Relaxed structures from a DFT study of gaseous YH(tBu)2; name: bis(tert-butyl)hydridoyttrium

They can include metastable forms and fragments. An ion may have rearranged or come apart. Learned potentials proposed many of the starting structures.

The neutral form of YH(tBu)2 (8 C, 19 H and 1 Y atoms, singlet), relaxed in ωB97X-D3(BJ):
28
pbc="F F F"
Y -0.075 0.886 0.745
H 0.093 2.411 2.07
C 1.309 -0.768 2.71
C 0.706 -1.194 1.373
C -0.753 -1.611 1.578
C 1.511 -2.277 0.672
H 0.847 0.16 3.123
H 2.388 -0.556 2.614
H 1.192 -1.528 3.51
H -1.438 -0.759 1.859
H -0.911 -2.314 2.418
H -1.189 -2.07 0.674
H 1.077 -2.539 -0.309
H 2.547 -1.946 0.489
H 1.574 -3.217 1.26
C -1.878 1.538 -1.138
C -0.394 1.379 -1.486
C 0.096 2.503 -2.385
C -0.167 -0.009 -2.085
H -2.121 2.562 -0.802
H -2.228 0.844 -0.319
H -2.57 1.279 -1.962
H -0.052 3.492 -1.918
H 1.173 2.402 -2.596
H -0.423 2.526 -3.367
H -0.801 -0.211 -2.973
H -0.398 -0.827 -1.368
H 0.884 -0.154 -2.388

The cation of YH(tBu)2 (8 C, 19 H and 1 Y atoms, charge +1, doublet), relaxed in ωB97X-D3(BJ):
28
pbc="F F F"
Y -1.366 -0.2 0.357
H -2.473 0.889 1.541
C 0.949 0.512 1.819
C 0.734 -0.951 1.547
C -0.254 -1.678 2.426
C 1.777 -1.729 0.816
H 0.01 1.093 1.973
H 1.552 1 1.042
H 1.475 0.635 2.787
H -1.11 -1.049 2.752
H 0.231 -1.975 3.376
H -0.623 -2.618 1.975
H 1.4 -2.699 0.455
H 2.192 -1.159 -0.029
H 2.624 -1.953 1.495
C -1.662 1.759 -1.498
C -0.477 0.797 -1.422
C 0.866 1.424 -1.751
C -0.783 -0.462 -2.235
H -1.436 2.73 -1.033
H -2.585 1.393 -0.966
H -2.019 1.939 -2.528
H 1.071 2.288 -1.098
H 1.692 0.704 -1.624
H 0.917 1.79 -2.793
H -1.106 -0.262 -3.272
H -1.665 -1.055 -1.842
H 0.07 -1.16 -2.27

The anion of YH(tBu)2 (8 C, 19 H and 1 Y atoms, charge -1, doublet), relaxed in ωB97X-D3(BJ):
28
pbc="F F F"
Y 0.544 1.246 0.693
H 2.47 1.787 0.183
C 1.213 -0.667 2.815
C 0.659 -0.998 1.429
C -0.83 -1.317 1.537
C 1.434 -2.136 0.787
H 0.753 0.25 3.251
H 2.305 -0.493 2.787
H 1.024 -1.468 3.567
H -1.43 -0.444 1.877
H -1.051 -2.128 2.27
H -1.252 -1.629 0.565
H 1.052 -2.372 -0.223
H 2.504 -1.887 0.676
H 1.38 -3.081 1.38
C -2.225 0.892 -1.471
C -0.741 1.159 -1.288
C -0.353 2.541 -1.82
C 0.109 0.099 -1.99
H -2.841 1.645 -0.948
H -2.515 -0.096 -1.071
H -2.535 0.909 -2.544
H -0.985 3.337 -1.387
H 0.703 2.804 -1.591
H -0.439 2.616 -2.929
H 0.064 0.177 -3.101
H -0.207 -0.923 -1.718
H 1.189 0.177 -1.735

The neutral form of Y(tBu)2 (8 C, 18 H and 1 Y atoms, doublet), relaxed in ωB97X-D3(BJ):
27
pbc="F F F"
Y -0.878 1.092 0.318
C -0.979 -1.681 -0.214
C -1.068 -1.027 1.167
C -2.539 -0.796 1.507
C -0.318 -1.801 2.236
H -1.628 -2.573 -0.316
H 0.051 -1.977 -0.466
H -1.314 -1.005 -1.043
H -2.674 -0.402 2.529
H -3.171 -1.7 1.401
H -3.035 -0.055 0.822
H -0.711 -2.829 2.379
H -0.377 -1.295 3.215
H 0.751 -1.898 1.982
C 0.979 2.74 -0.935
C 0.909 1.225 -1.11
C 1.865 0.57 -0.111
C 1.148 0.773 -2.54
H 0.603 3.084 0.068
H 0.373 3.276 -1.686
H 2.009 3.149 -0.971
H 1.548 0.705 0.955
H 2.888 0.996 -0.143
H 1.943 -0.518 -0.265
H 1.033 -0.32 -2.636
H 0.429 1.24 -3.235
H 2.165 1.026 -2.907

The cation of Y(tBu)2 (8 C, 18 H and 1 Y atoms, charge +1, singlet), relaxed in ωB97X-D3(BJ):
27
pbc="F F F"
Y 0.911 0.759 -0.574
C 0.296 2.08 1.682
C -0.728 1.428 0.759
C -1.825 0.654 1.472
C -1.219 2.378 -0.329
H 0.045 3.103 2.013
H 1.319 2.237 1.214
H 0.48 1.466 2.578
H -2.46 0.113 0.752
H -2.487 1.309 2.068
H -1.399 -0.095 2.157
H -1.451 3.402 0.012
H -0.464 2.578 -1.155
H -2.107 1.978 -0.844
C 0.629 -1.309 -2.266
C 0.712 -1.441 -0.749
C -0.286 -2.413 -0.139
C 2.146 -1.606 -0.257
H 1.258 -2.017 -2.834
H -0.408 -1.408 -2.624
H 0.988 -0.31 -2.672
H -0.254 -2.373 0.961
H -1.315 -2.166 -0.443
H -0.095 -3.46 -0.437
H 2.178 -1.911 0.801
H 2.774 -0.66 -0.312
H 2.763 -2.314 -0.837

The anion of Y(tBu)2 (8 C, 18 H and 1 Y atoms, charge -1, singlet), relaxed in ωB97X-D3(BJ):
27
pbc="F F F"
Y 0.132 0.04 1.667
C 1.834 0.588 -0.964
C 1.175 1.481 0.084
C 0.33 2.562 -0.581
C 2.25 2.115 0.968
H 1.093 0.158 -1.661
H 2.582 1.138 -1.583
H 2.377 -0.263 -0.506
H -0.18 3.2 0.164
H 0.939 3.241 -1.224
H -0.455 2.13 -1.227
H 2.84 1.355 1.521
H 2.985 2.716 0.384
H 1.815 2.789 1.731
C -0.399 -2.583 -0.387
C -1.146 -1.471 0.341
C -1.946 -0.624 -0.648
C -2.088 -2.062 1.39
H 0.289 -2.184 -1.154
H -1.091 -3.287 -0.908
H 0.209 -3.191 0.308
H -1.309 -0.227 -1.458
H -2.424 0.249 -0.159
H -2.769 -1.2 -1.132
H -2.889 -2.692 0.937
H -1.55 -2.699 2.118
H -2.604 -1.278 1.981

The neutral form of YH(tBu) (4 C, 10 H and 1 Y atoms, doublet), relaxed in ωB97X-D3(BJ):
15
pbc="F F F"
Y 1.869 -1.264 -0.28
H 1.93 -3.2 0.172
C 0.667 0.977 0.88
C -0.05 -0.078 0.04
C -0.083 0.372 -1.418
C -1.417 -0.457 0.586
H 0.284 2.005 0.725
H 0.613 0.756 1.959
H 1.76 1.069 0.637
H -0.458 1.406 -1.558
H -0.696 -0.297 -2.046
H 0.934 0.4 -1.897
H -1.88 -1.258 -0.014
H -2.127 0.397 0.593
H -1.346 -0.828 1.622

The cation of YH(tBu) (4 C, 10 H and 1 Y atoms, charge +1, singlet), relaxed in ωB97X-D3(BJ):
15
pbc="F F F"
Y 1.813 -1.107 -0.299
H 1.662 -2.966 0.219
C 0.675 0.992 0.898
C -0.056 -0.026 0.027
C -0.087 0.37 -1.446
C -1.375 -0.534 0.592
H 0.431 2.046 0.683
H 0.504 0.808 1.97
H 1.806 0.992 0.77
H -0.314 1.433 -1.637
H -0.8 -0.245 -2.018
H 0.908 0.252 -1.984
H -1.78 -1.354 -0.021
H -2.141 0.261 0.631
H -1.247 -0.921 1.615

The anion of YH(tBu) (4 C, 10 H and 1 Y atoms, charge -1, singlet), relaxed in ωB97X-D3(BJ):
15
pbc="F F F"
Y 2.093 -1.524 0.198
H 1.559 -3.117 -1.011
C 0.411 1.25 0.961
C 0.185 0.003 0.098
C -0.038 0.437 -1.357
C -1.071 -0.727 0.594
H -0.458 1.948 0.918
H 0.566 0.995 2.027
H 1.3 1.824 0.638
H -0.919 1.114 -1.458
H -0.22 -0.427 -2.024
H 0.833 0.984 -1.765
H -1.29 -1.631 -0.006
H -1.977 -0.077 0.541
H -0.973 -1.052 1.647
